First-principles data

GGA-PBEsol run on trigonal Nb3TiC2Sn2 (space group P3m1) (remark: without LO-TO splitting) finished: highest-frequency Γ mode without LO–TO splitting = 656 cm^-1